1. Al_ad on fcc Al(210), bulk-terminated surface: DFT (PBEsol) (remark: not checked against measurements; this ideal face wouldn't be stable in equilibrium) formation energy (against the bulk) 0.00 eV